DFT results

Cl solute at the Σ9(221)[1-10] STGB in bcc W, solute concentration at the boundary of 1 atom/0.90 nm² / GGA-PBEsol (remark: only its sign in r2SCAN was checked against measurements) / solute-induced change in the work of separation per solute atom in the Rice-Wang model, lowest-energy site on either fracture surface (negative = embrittling) -4.05 eV
Ta substituting for Si at the coincidence interface of Si-terminated CoSi2(111) with Ta-terminated WC-type TaN(0001), one solute atom per 0.86 nm², matched at 7:12 surface cells, rotated by 10.9°, TaN strained by -2.2% and -2.2% / RPBE (remark: the same calculation in r2SCAN missed its lab check; an idealized interface, with no sites tried inside the TaN; the conductor would break within itself first) / Δ(2γ_int) per solute atom in the Rice-Wang model, solute on the TaN fracture surface (negative = embrittling) 3.33 eV
Y in hcp Ru at the symmetric tilt grain boundary with boundary plane (10-12) and rotation axis [1-210], solute concentration at the boundary of 1 atom/0.69 nm² / RPBE (remark: only its sign in r2SCAN was checked against measurements) / Rice-Wang ΔW_sep per solute, no solute migration to a better surface site after cleavage (< 0 embrittling) -0.84 eV
Ni-doped Σ5 (001) twist grain boundary in bcc Mo, solute concentration at the boundary of 1 atom/0.99 nm² / r²SCAN (remark: only its sign was checked against measurements) / solute-induced change in the work of separation per solute atom in the Rice-Wang model, lowest-energy site on either fracture surface (negative = embrittling) -0.34 eV / W_sep(segregated) − W_sep(clean), solute at the lowest-energy site on either fracture surface -0.05 J/m²
As on the Si site at the metastable configuration of the tetragonal MoSi2(110)/α-quartz SiO2(0001) coincidence interface, quartz O-terminated, solute coverage 1 atom per 1.59 nm², 9:7 coincidence cell, 19° rotation, SiO2 strained 4.4% and 4% / RPBE (remark: the same calculation in r2SCAN missed its lab check; an idealized interface, with no sites tried inside the SiO2; the partner has distorted; the clean interface may be only metastable; the conductor would break within itself first; the fracture surfaces are metastable; the bare oxygen-rich face may have a lower form) / Δ(2γ_int) per solute atom in the Rice-Wang model, solute on the MoSi2 fracture surface (negative = embrittling) -1.32 eV
Cl substituting for Co at the coincidence interface of B20 CoSi(001) with Ti(0001), one solute atom per 1.15 nm², matched at 6:15 surface cells, rotated by 0°, Ti strained by 3.4% and -0.5% / GGA-PBEsol (remark: the same calculation in r2SCAN missed its lab check; an idealized interface, with no sites tried inside the Ti; the partner has distorted; a lower, rearranged form isn't counted; the interface was relaxed in a higher electronic state; the conductor would break within itself first) / change in Griffith work of interfacial separation per solute atom (Rice-Wang, negative if embrittling), solute on the titanium fracture surface -3.13 eV
Hf at the Σ13 (320) symmetric tilt grain boundary about [001] in fcc Cu, solute concentration at the boundary of 1 atom/0.69 nm² / GGA-PBEsol (remark: only its sign in r2SCAN was checked against measurements) / solute-induced change in the work of separation per solute atom in the Rice-Wang model, lowest-energy site on either fracture surface (negative = embrittling) 0.84 eV
P-for-Ti substitution at the (101) twin interface in TiSi2 with the C54 structure, 1 solute atom per 0.80 nm², axes chosen with a < b < c / r²SCAN (remark: not checked against measurements; the host has moments that may be an artifact) / solute-induced change in the work of separation per solute atom in the Rice-Wang model, lowest-energy site on either fracture surface (negative = embrittling) -3.18 eV / W_sep(segregated) − W_sep(clean), solute at the lowest-energy site on either fracture surface -0.63 J/m² / E(solute at its most stable site on either fracture surface) − E(solute substituted in bulk TiSi2) -3.74 eV
interstitial oxygen at the (11-21) twin boundary in TaN (WC structure type), solute concentration at the boundary of 1 atom/0.66 nm² / r²SCAN (remark: not checked against measurements; the host has moments that may be an artifact) / solute-induced change in the work of separation per solute atom in the Rice-Wang model, lowest-energy site on either fracture surface (negative = embrittling) -4.35 eV / W_sep(segregated) − W_sep(clean), solute at the lowest-energy site on either fracture surface -1.06 J/m² / free surface segregation energy E_seg (bulk TaN interstitial reference, solute in its lowest-energy site on either fracture surface, exothermic negative) -5.59 eV
V at the Cu(111)/TaN(0001) coincidence interface with N-terminated WC-type TaN, solute coverage 1 atom per 0.66 nm², 4:3 coincidence cell, 30° rotation, TaN strained -0.6% and -0.6% / r²SCAN (remark: this method missed its lab check; an idealized interface, with no sites tried inside the TaN; the two sides sheared, so it depends on the coverage; the fracture surfaces are metastable) / Δ(2γ_int) per solute atom in the Rice-Wang model, solute on the TaN fracture surface (negative = embrittling) -1.01 eV / change in work of separation per unit area, solute on the TaN fracture surface -0.24 J/m²
Sn at the Ru(0001)/bilayer graphene coincidence interface, interfacial area of 0.82 nm² per solute, 13:16 surface-cell matching, rotated 13.9°, strains of -1% and -1% applied to the graphene / RPBE+D4 (remark: the same calculation in r2SCAN missed its lab check; an idealized interface, with no sites tried inside the graphene; its dispersion energy is unsure; its electronic state is unsure) / Rice-Wang strengthening energy per solute atom (negative if embrittling) with the solute on the graphene fracture surface 3.84 eV
Cr at the coincidence interface of Rh(111) with β-Si3N4(0001), one solute atom per 1.56 nm², matched at 25:3 surface cells, rotated by 30°, Si3N4 strained by 2% and 2% / r²SCAN (remark: this method missed its lab check; an idealized interface, with no sites tried inside the Si3N4; the host has moments that may be an artifact; the fracture surfaces are metastable; includes a transfer of charge that parted faces wouldn't have) / Δ(2γ_int) per solute atom in the Rice-Wang model, solute on the Si3N4 fracture surface (negative = embrittling) 0.71 eV / change in work of separation per unit area, solute on the Si3N4 fracture surface 0.07 J/m²
interstitial B at the coincidence interface of Al3Sc(111) with O-terminated α-quartz SiO2(0001), one solute atom per 0.87 nm², matched at 3:4 surface cells, rotated by 30°, SiO2 strained by 1.7% and 1.7% / r²SCAN (remark: this method missed its lab check; an idealized interface, with no sites tried inside the SiO2; the partner has distorted; depends on the coverage, as the displaced atoms near their own image; the fracture surfaces are metastable; may depend strongly on the coverage; a lower structure may exist; the conductor would break within itself first; the bare oxygen-rich face may have a lower form) / Δ(2γ_int) per solute atom in the Rice-Wang model, solute on the Al3Sc fracture surface (negative = embrittling) 0.76 eV / change in work of separation per unit area, solute on the Al3Sc fracture surface 0.14 J/m²
Zn substituting for Cu at the coincidence interface of Al-terminated θ-CuAl2(001) with two sheets of graphene, one solute atom per 1.08 nm², matched at 3:20 surface cells, rotated by 15°, graphene strained by 3.5% and -0.4% / RPBE+D4 (remark: the same calculation in r2SCAN missed its lab check; an idealized interface, with no sites tried inside the graphene; its dispersion energy is unsure; its electronic state is unsure) / Δ(2γ_int) per solute atom in the Rice-Wang model, solute on the CuAl2 fracture surface (negative = embrittling) 0.03 eV
Ag substituted for Cu at the (211) twin boundary of θ-phase CuAl2, solute concentration at the boundary of 1 atom/0.74 nm² / RPBE (remark: not checked against measurements) / solute-induced change in the work of separation per solute atom in the Rice-Wang model, lowest-energy site on either fracture surface (negative = embrittling) -0.64 eV
Ag at the Ru(0001)/Ta-terminated WC-type TaN(0001) coincidence interface, solute coverage 1 atom per 1.01 nm², 16:13 coincidence cell, 13.9° rotation, TaN strained 2.2% and 2.2% / GGA-PBEsol (remark: the same calculation in r2SCAN missed its lab check; an idealized interface, with no sites tried inside the TaN; the conductor would break within itself first) / change in Griffith work of interfacial separation per solute atom (Rice-Wang, negative if embrittling), solute on the ruthenium fracture surface -1.00 eV
Si-site Cu at the commensurate tetragonal WSi2(110)/TiN(111) heterointerface, Ti-terminated on the TiN side, solute coverage 1 atom per 0.71 nm², 4:9 coincidence cell, 0.2° rotation, TiN strained 1.2% and 0.4% / RPBE (remark: the same calculation in r2SCAN missed its lab check; an idealized interface, with no sites tried inside the TiN; the conductor would break within itself first) / Δ(2γ_int) per solute atom in the Rice-Wang model, solute on the WSi2 fracture surface (negative = embrittling) -0.45 eV
P substituting for Mo at the coincidence interface of tetragonal MoSi2(110) with Ru(0001), one solute atom per 1.24 nm², matched at 7:19 surface cells, rotated by 4.2°, Ru strained by 1.6% and 1.3% / RPBE (remark: the same calculation in r2SCAN missed its lab check; an idealized interface, with no sites tried inside the Ru; the conductor would break within itself first) / Δ(2γ_int) per solute atom in the Rice-Wang model, solute on the MoSi2 fracture surface (negative = embrittling) -1.10 eV
W at the Cu(111)/TiN(111) coincidence interface with N-terminated TiN, solute coverage 1 atom per 0.66 nm², 4:3 coincidence cell, 30° rotation, TiN strained -2.4% and -2.4% / r²SCAN (remark: this method missed its lab check; an idealized interface, with no sites tried inside the TiN; the two sides sheared, so it depends on the coverage) / change in Griffith work of interfacial separation per solute atom (Rice-Wang, negative if embrittling), solute on the copper fracture surface 1.74 eV / work of separation with solute minus that without, per area (solute on the Cu side of the fracture) 0.42 J/m²
Cu at the W(001)/TiN(001) coincidence interface, solute coverage 1 atom per 0.80 nm², 8:9 coincidence cell, 45° rotation, TiN strained -0.2% and -0.2% / GGA-PBEsol (remark: the same calculation in r2SCAN missed its lab check; an idealized interface, with no sites tried inside the TiN) / Δ(2γ_int) per solute atom in the Rice-Wang model, solute on the TiN fracture surface (negative = embrittling) 3.20 eV
Mo-site Ru at the commensurate tetragonal MoSi2(110)/TiN(111) heterointerface, Ti-terminated on the TiN side, solute coverage 1 atom per 0.71 nm², 4:9 coincidence cell, 0.1° rotation, TiN strained 0.9% and 0.6% / GGA-PBEsol (remark: the same calculation in r2SCAN missed its lab check; an idealized interface, with no sites tried inside the TiN; the conductor would break within itself first) / Δ(2γ_int) per solute atom in the Rice-Wang model, solute on the MoSi2 fracture surface (negative = embrittling) -0.77 eV
Mo at the Ir(111)/TiN(111) coincidence interface with N-terminated TiN, solute coverage 1 atom per 1.02 nm², 16:13 coincidence cell, 13.9° rotation, TiN strained 0.8% and 0.8% / GGA-PBEsol (remark: the same calculation in r2SCAN missed its lab check; an idealized interface, with no sites tried inside the TiN) / change in Griffith work of interfacial separation per solute atom (Rice-Wang, negative if embrittling), solute on the iridium fracture surface 0.14 eV
P substituting for Ir at the coincidence interface of IrAl(110) with Ta-terminated WC-type TaN(0001), one solute atom per 1.14 nm², matched at 9:16 surface cells, rotated by 5.9°, TaN strained by -0.4% and -4.2% / GGA-PBEsol (remark: the same calculation in r2SCAN missed its lab check; an idealized interface, with no sites tried inside the TaN; the conductor would break within itself first) / Δ(2γ_int) per solute atom in the Rice-Wang model, solute on the IrAl fracture surface (negative = embrittling) -0.17 eV
P atom replacing Si at the coincident-lattice interface between orthorhombic Pnma NiSi(010) and TaN(0001) of WC structure type with Ta termination, solute coverage 1 atom per 1.42 nm², 5:19 coincidence cell, 7.4° rotation, TaN strained 3.5% and -3% / GGA-PBEsol (remark: the same calculation in r2SCAN missed its lab check; an idealized interface, with no sites tried inside the TaN; the conductor would break within itself first) / Δ(2γ_int) per solute atom in the Rice-Wang model, solute on the TaN fracture surface (negative = embrittling) -0.40 eV
Zr at the coincidence interface of Mo(110) with Ru(0001), one solute atom per 1.05 nm², matched at 15:16 surface cells, rotated by 24.7°, Ru strained by 3% and 0.9% / GGA-PBEsol (remark: the same calculation in r2SCAN missed its lab check; an idealized interface, with no sites tried inside the Ru) / change in Griffith work of interfacial separation per solute atom (Rice-Wang, negative if embrittling), solute on the ruthenium fracture surface -0.35 eV
interfacial P at coincident Mo(110)/Ti(0001), 1 solute per 1.05 nm², 15:14 surface unit cell match, twist angle 0.4°, Ti strain 1.4% and -0.6% / r²SCAN (remark: this method missed its lab check; an idealized interface, with no sites tried inside the Ti; the partner has distorted; the host has moments that may be an artifact) / change in Griffith work of interfacial separation per solute atom (Rice-Wang, negative if embrittling), solute on the molybdenum fracture surface 0.30 eV / work of separation with solute minus that without, per area (solute on the Mo side of the fracture) 0.05 J/m²
Zr at the Σ3 symmetric tilt boundary with (112) boundary plane and [1-10] tilt axis in fcc Al, solute concentration at the boundary of 1 atom/0.78 nm² / GGA-PBEsol (remark: only its sign in r2SCAN was checked against measurements; may depend on the cell's size) / solute-induced change in the work of separation per solute atom in the Rice-Wang model, lowest-energy site on either fracture surface (negative = embrittling) 0.76 eV
Ru at the Mo(110)/TaN(0001) coincidence interface with Ta-terminated WC-type TaN, solute coverage 1 atom per 1.05 nm², 15:14 coincidence cell, 0.4° rotation, TaN strained 1.4% and -0.7% / r²SCAN (remark: this method missed its lab check; an idealized interface, with no sites tried inside the TaN; the host has moments that may be an artifact) / Δ(2γ_int) per solute atom in the Rice-Wang model, solute on the TaN fracture surface (negative = embrittling) -0.43 eV / change in work of separation per unit area, solute on the TaN fracture surface -0.07 J/m²
S in place of Mo at the MoSi2(110) (tetragonal) / TaN(0001) (WC-type, N-terminated) coincidence interface, solute coverage 1 atom per 0.71 nm², 4:9 coincidence cell, 0.1° rotation, TaN strained 2.8% and 2.5% / r²SCAN (remark: this method missed its lab check; an idealized interface, with no sites tried inside the TaN; the fracture surfaces are metastable; the host has moments that may be an artifact) / Δ(2γ_int) per solute atom in the Rice-Wang model, solute on the TaN fracture surface (negative = embrittling) -3.25 eV / change in work of separation per unit area, solute on the TaN fracture surface -0.74 J/m²
Ru substituting for Sc at the coincidence interface of Al3Sc(111) with N-terminated wurtzite AlN(000-1), solute coverage 1 atom per 1.16 nm², 4:13 coincidence cell, 13.9° rotation, AlN strained 3.2% and 3.2% / r²SCAN (remark: this method missed its lab check; an idealized interface, with no sites tried inside the AlN; the fracture surfaces are metastable; the conductor would break within itself first) / Δ(2γ_int) per solute atom in the Rice-Wang model, solute on the Al3Sc fracture surface (negative = embrittling) -0.36 eV / change in work of separation per unit area, solute on the Al3Sc fracture surface -0.05 J/m²